DFT-r2SCAN predicts that a (110) slab of VCo2Ga3 (No. 123) (thickness t = 7.9 Å) has a surface energy γ of 1.73 J/m2.